With PBEsol ΔSCF on r2SCAN+rVV10 geometries, we obtain for a surface Mo atom (bonded to 10 Mo, and to Ta of the adsorbate; level with the adsorbate-free surface's top heavy atom) beside intact adsorbed Ta(NtBu)(NEt2)3 on bare Mo(110) (coverage 0.65 per nm²) (remark: its lab check passed, but had no case like this) a Mo 3d5/2 binding energy (referenced to the Fermi level, calibrated to one measured line) of 227.56 eV and a Mo 3d5/2 core-level shift with respect to the substrate line of -0.33 eV.